Computed values

crystal & space group & case & theory & remark & result \\
\hline
bare rutile TiO$_2$(110) & - & ordered monolayer of the thiol C6HF5S (R-SH → RS* + H*, R = pentafluorophenyl, H* on a surface anion), areal density 3.49 nm⁻², 2-molecule supercell & optB88-vdW on rev-vdW-DF2 geometries & this kind of calculation missed its lab check; sensitive to the slab's thickness; such changes were mostly too negative; not every molecule is bonded to the surface; protons moved, so the layer isn't quite the equation's product & work function shift relative to the uncoated surface, from the vacuum potential step in the absence of band bending 0.70 eV \\
OH-terminated α-cristobalite SiO$_2$(101) with 4.9 single Si-OH groups per nm² & - & band of the rock of CH3 bonded to C (mixed with the rock of CH3 bonded to N; the highest in wavenumber of 3 such; 4 modes per cell) at the reacting site after the step O-H* + Hf(NEtMe)4 → O-Hf(NEtMe)3* + HNEtMe, computational cell 1.6 nm² in area & r²SCAN+rVV10 & not checked against measurements; the product may have lower forms & surface-normal component of the infrared intensity per cell 69 km/mol \\
hafnium dioxide & No. 29 & N-on-O substitution neighboring a Sr-on-Hf substitution, ground-state configuration in each charge state & DFT (r2SCAN) & not checked against measurements & Ω$_{rel}$ at q = 0 16.1 Å3 \\
amorphous oxide with a metal composition of In:Ga:Zn = 1:2:1 & - & O atom (of a hydroxyl; neighbours Ga at 1.84 Å (which has 4 O), Zn at 2.11 Å (5 O); H at 0.989 Å; 0.99 Å from the defect) at an O vacancy holding two H (charge +2; as one H on metal and a hydroxyl; the missing O was bonded to 2 Ga and 1 Zn; nearest metals Ga at 1.7 Å, Zn at 2.1 Å, Ga at 2.9 Å, Ga at 3.1 Å and Zn at 3.3 Å) & HSE06 ΔSCF on r²SCAN geometries & a learned potential made the glass; includes a lasting rearrangement of the glass; without the cell's charged background, about 0.2 eV higher per unit of positive charge & O 1s XPS binding energy shift vs. the mean over O atoms in the defect-free film 1.16 eV \\
bare Ir(111) & - & band of the wag of CH2 bonded to C and Ir (mixed with the rock of CH3 bonded to C; one mode per cell) at the reacting site before the step ZnEt* → Zn* + Et* (earlier: ZnEt2 dissociates at its bond to Et), 1.0 nm² cell & r²SCAN+rVV10 & such values missed their lab check in r2SCAN+rVV10; noisy force constants & ν̃_harm 1161 cm⁻¹; harmonic band position after H → D exchange 930 cm⁻¹ \\
reaction Ta(CH$_3$O)$_5$(g) + SiH$_4$(g) → Ta(CH$_3$O)$_4$(SiH$_3$)(g) + CH$_3$OH(g) & - & - & ωB97M-V//ωB97X-D3(BJ) & - & Eckart tunnelling factor κ at 100 °C for the highest TS 1.5; Eckart tunnelling factor κ at 200 °C for the highest TS 1.3; Eckart tunnelling factor κ at 300 °C for the highest TS 1.2; Eckart tunnelling factor κ at 400 °C for the highest TS 1.1 \\
diamond cubic Si & Fd-3m & Pt on Si's site next to interstitial H, in its lowest form at each charge & DD-r²SCAN & - & relaxation volume for q = +1, E$_F$ at the VBM 1.1 Å3; relaxation volume in charge state +1 with the Fermi level at the conduction band minimum -1.6 Å3; lower bound over defect orientations of the formation energy change per unit tensile biaxial strain in the (001) plane, charge +1, Fermi level at VBM -88 meV/%; upper bound over defect orientations of the formation energy change per unit tensile biaxial strain in the (001) plane, charge +1, Fermi level at VBM 31 meV/%; dE_f/dε for uniaxial stress ∥ [110] (ε > 0 in tension, q = +1, E$_F$ = E$_{VBM}$, min. over orientations) -112 meV/%; max ∂E$_{form}$/∂ε for [110] uniaxial stress, tension positive, maximum taken over orientations, charge state q = +1, ε$_F$ = VBM 30 meV/% \\
amorphous oxide with a metal composition of In:Ga:Zn = 1:1:4 & - & Zn atom (bonded to 4 O; 3.72 Å from the defect) at interstitial H (charge -1; as H on metal; nearest metals Zn at 1.7 Å, In at 2.0 Å, Zn at 2.8 Å, In at 3.3 Å and Zn at 3.4 Å) & DFT (r2SCAN) & such values missed their lab check; a learned potential made the glass; usually not the lowest form at this charge & ⁶⁷Zn NQCC (C_Q) 47.3 MHz; electric field gradient asymmetry parameter 0.33 \\
barium titanium oxide & No. 99 & cleavage on the (001) plane, tetragonal perovskite, cleaved between planes 1.97 Å apart, O-terminated on one face and Ba-terminated on the other & DFT (r2SCAN) & in r2SCAN the structure is unstable, or nearly so, even before it's strained & rigid-body separation energy E$_{sep}$ at a crack opening of 1.4 Å 1.530 J m-2; rigid-body separation energy E$_{sep}$ at a crack opening of 1.9 Å 1.934 J m-2; rigid-body separation energy E$_{sep}$ at a crack opening of 2.6 Å 2.304 J m-2; rigid-body separation energy E$_{sep}$ at a crack opening of 3.6 Å 2.599 J m-2 \\
InGaZnO$_4$:V (R3m, 11.1% substitution on the In site, [V] = 1.4×10²¹ cm⁻³) & - & ordered uncharged dopants of point symmetry m, crystal with separate gallium and zinc layers, r2SCAN-optimized lattice of the undoped material, spin-orbit effects ignored & DFT (r2SCAN) & not checked against measurements; another form is close in energy, and other methods may prefer it; the relaxation didn't fully converge; one dopant per cell can't show mixed charge states & number of itinerant carriers in the host bands per dopant 0.00 \\
tungsten silicide & No. 139 & H interstitial migration & PBEsol on rescaled r²SCAN geometries & not checked against measurements & 3D migration energy barrier E$_m$ without zero-point correction 0.78 eV; ZPE-corrected 3D migration barrier (ZPE from r2SCAN) 0.75 eV \\
first-order saddle point on the gas-phase protolysis pathway from Ta(CH$_3$)$_3$Cl$_2$ + CH$_3$CH$_2$OH to Ta(CH$_3$CH$_2$O)(CH$_3$)$_3$Cl + HCl & - & singlet-state reaction & ωB97X-D3(BJ) & - & H-Cl distance (forming bond) 1.51 Å; BO_Mayer(H–Cl) of the forming bond 0.58 \\
β-trisilicon tetranitride & - & Al-on-Si substitution neighboring a Ti-on-Si substitution, charge 0, spin 1/2, about C1 symmetry, nucleus: N with 3 Si at 1.74 to 1.76 Å, 2.86 Å from the atom with the most spin & hybrid DFT (HSE06) & - & l = 1 component of the spin population in the atom's PAW sphere 0.069 electrons \\
V_O near an interface of HfO$_2$/SiO$_2$/Si(001) & - & 1.8 Å into the amorphous HfO2 from interface 3, the second interface of SiO2 with HfO2, at a site bonded to 3 Hf, Fermi level at the VBM of Si, against O2 molecules & DFT (r2SCAN) & one site in one model; a lower structure may be missing; not checked against measurements & formation energy, charge state +2 5.25 eV \\
bixbyite In2O3 & Ia-3 & Zr on In's site next to a vacancy of In, charge -1, spin 1/2, on the In site with 6 O at a mean 2.18 Å and the In site with 6 O at a mean 2.19 Å, about C1 symmetry & r²SCAN on HSE06 geometries & this charge is never the stable one & summed spin population Σρ(In) -0.02 electrons; summed spin population Σρ(O) 1.02 electrons; summed spin population Σρ(Zr) 0.00 electrons \\
hydroxyl-terminated wurtzite ZnO(0001) with bridging OH at a surface density of 5.6 nm⁻² & - & surface Zn atom (bonded to 3 O, and to Cl of the adsorbate; 1.3 Å below the adsorbate-free surface's top heavy atom) beside intact adsorbed AlCl3, adsorbed at a surface density of 0.92 × 10¹⁴ per cm² & PBEsol ΔSCF on r²SCAN+rVV10 geometries & its lab check passed, but had no case like this; the slab has an unscreened polarization field; partly dissociated, with a bond stretched by over 18%; the slab's own field lowers the top's lines by roughly 0.2 eV against the substrate's; at best metastable, as a reacted form is lower; a bond of the surface opens & Zn 2p3/2 chemical shift referenced to the substrate's own Zn 2p3/2 line 0.46 eV \\
H_i in a-Ga-Zn-O (Ga:Zn = 1:2) & - & averaged across samples & HSE06 + transition-state theory with r²SCAN prefactors & a learned potential made the glass; the activation energy is too high, to judge by measurements & log D (base 10, D in cm²/s) at 100 °C with E$_F$ pinned at the CBM and trapping in the -1 charge state -18.8; log D (base 10, D in cm²/s) at 200 °C with E$_F$ pinned at the CBM and trapping in the -1 charge state -15.2 \\
dissociation of adsorbed N$_2$O into adsorbed N$_2$ and O on CO-precovered Ru(0001) (9.8 CO per nm²) & - & slab area 1.02 × 10⁻¹⁴ cm² per cell & r²SCAN+rVV10//rev-vdW-DF2 & the same calculation in rev-vdW-DF2 missed its lab check on clean surfaces' barriers & intrinsic activation energy of the surface step, from the adsorbed reactant 0.54 eV; reverse activation energy relative to the separately adsorbed products 3.43 eV; energy of the activated complex relative to the reactant in the gas phase -0.39 eV; TS energy shift, covered minus clean surface, gas-referenced 1.05 eV \\
the gas-phase dissociation InCl2(hmds)⁺ → InCl(hmds) + Cl⁺ & - & hmds: bis(trimethylsilyl)amido & ωB97M-V//ωB97X-D3(BJ) & not checked against measurements & D(0 K) 8.58 eV \\
gas-phase dissociation Cu(nacnac)(N2)⁺ → Cu(N2)⁺ + nacnac & - & nacnac: N,N'-dimethyl-2,4-pentanediiminato & ωB97M-V//ωB97X-D3(BJ) & not checked against measurements & D(0 K) 4.18 eV \\
free-standing GeO$_2$(001) (α-PbO$_2$-type parent phase, Pbcn, No. 60, thickness of 10 cation layers) & - & Miller indices referred to a 4.3 × 5.3 × 4.8 Å cell, clean surface & r²SCAN on r²SCAN+rVV10 geometries & not checked against measurements & γ$_{surf}$ (mean of both faces) 1.42 J m-2 \\
the reaction HF* → F* + H* on Ru/Si-terminated CsCl-type RuSi(110) precovered with 14.4 F per nm² & - & 0.97 nm² cell & harmonic transition-state theory on RPBE//rev-vdW-DF2 & the surface itself rearranges; the layer rearranges into a lower form than its reference; an adsorbed state may be short-lived; the layer has a lower arrangement that the search missed; counts from the reactant's rearranged layer; the search may have missed a lower arrangement of the layer; may include a further rebuilding of the surface; the layer is metastable; the reactant is unbound in this method, so this means little & log10 of the rate constant of the forward reaction in s⁻¹ at 200 °C -1.9; log10 of the rate constant of the forward reaction in s⁻¹ at 300 °C 0.7; log10 of the rate constant of the forward reaction in s⁻¹ at 400 °C 2.6 \\
substitutional Ir replacing one Si atom at a depth of 4.5 Å beneath the Si-terminated hexagonal MoSi$_2$(10-11) surface & - & - & r²SCAN+rVV10 on rescaled rev-vdW-DF2 geometries & the same calculation in rev-vdW-DF2 missed its lab check on pure metals & E$_f$(Ir_Si) with respect to solid Ir and Si 1.93 eV \\
splitting of surface-bound SiH$_3$Cl into adsorbed SiH$_2$Cl and one hydrogen adatom on the silicon-terminated (111) face of NiSi$_2$ precovered with 9.5 chlorine atoms per square nanometer & - & slab area 1.15 × 10⁻¹⁴ cm² per cell & RPBE//rev-vdW-DF2 & not checked against measurements; the surface itself rearranges; the layer rearranges into a higher form than its reference, and a lower one may exist & ΔE$_{rxn}$ (species adsorbed separately) 1.67 eV \\
aluminium nitride & No. 186 & ordered alloy with B on 1 of 8 Al sites, WZ structure, P3m1 Al$_7$BN$_8$ cell, charge state q = 0, tension ∥ [0001], other σ$_{ij}$ = 0 & DFT (PBEsol) & the structure may change to another form before the highest stress & true axial stress σ$_t$ under 22.8% tensile strain 32.7 GPa \\
fluorinated (110) surface of rutile SnO$_2$ bearing 9.3 F atoms per nm² & - & reaction Sn(NH2)2* + 2 F* → Sn vacancy + SnF2(NH2)2(g) at a top Sn atom (originally bonded to 5 O and 1 F), periodic surface cell, 1.29 nm² in area & ωB97M-V//r²SCAN+rVV10 & not checked against measurements; a state may be metastable; sensitive to the slab's thickness & desorption energy of the volatile etch product 4.25 eV \\
amorphous InGaZnO$_4$ cooled from the melt at 3 K/ps & - & Zn atom (bonded to 4 O; 3.72 Å from the defect) at an O vacancy holding one H (charge -1; as H on metal; the missing O was bonded to 1 In, 1 Ga and 1 Zn; nearest metals Ga at 1.6 Å, In at 1.9 Å, Zn at 1.9 Å, Ga at 3.2 Å and In at 3.5 Å) & LAK on r²SCAN geometries & such values missed their lab check; a learned potential made the glass; metals trap two of the electrons, and in HSE06 such forms are almost never as stable as charge +1; includes a lasting rearrangement of the glass & ⁶⁷Zn NQCC (C_Q) -34.4 MHz \\
4H-carborundum & - & Cl-on-C substitution neighboring a Sc-on-Si substitution, 4H polytype, charge +2, on the C site with 4 Si at 1.89 Å and the Si site with 4 C at 1.88 to 1.89 Å, atom: Cl with 3 Si at 2.28 Å and 1 Sc at 2.49 Å, part of the defect & HSE06 ΔSCF on r²SCAN geometries & such values missed their lab check, which had only other elements & Cl 2p BE shift referenced to the chlorine-on-carbon defect with charge +3 -0.39 eV \\
ZrO$_2$ in the tetragonal P42/nmc structure with Sc replacing 12.5% of the cations, charge-balanced by vacancies on 3.12% of the O sites & - & in-plane lattice fixed to the polar phase's (001) plane at 0% biaxial strain, most stable orientation of this phase, one Zr$_{28}$Sc$_4$O$_{62}$ special quasirandom structure & r²SCAN+rVV10 & not checked against measurements & tr(ε$_∞$)/3 4.98 \\
Rh-on-Rh(100) thermal ALD, MeCpRh(CHD) pulse then O$_2$ pulse & - & doses: 10 Pa for 2 s then 100 Pa for 10 s, with 5 s purges, chd: 1,3-cyclohexadiene & a mean-field microkinetic model on optB88-vdW//rev-vdW-DF2 (worse than guessing on published processes) & this model missed its lab check; the model has no sink for the precursor's carbon, so any that stays limits growth; saturation is unsure, as dense layers rebuild the surface; no growth of Rh, with solid RhO2 favoured; that may be false, as this functional puts deposition too far uphill & net number of Rh atoms deposited per unit area per cycle at 100 °C 0.00 atoms/nm² \\
interstitial Co in amorphous Al$_2$SiO$_5$ & - & net charge +2, Fermi energy at midgap, cell average over ground-state sites & HSE06 on r²SCAN geometries & not checked against measurements; a learned potential made the glass & solution energy relative to an isolated Co atom -3.22 eV \\
amorphous oxide with a metal composition of In:Ga:Zn = 2:3:1 & - & O atom (bonded to 1 In, 1 Ga and 1 Zn at 1.91 to 2.13 Å), melt-quench model no. 3, without defects & DFT (r2SCAN) & such values missed their lab check; a learned potential made the glass & ¹⁷O quadrupolar coupling constant C_Q 4.18 MHz; electric field gradient asymmetry parameter 0.27 \\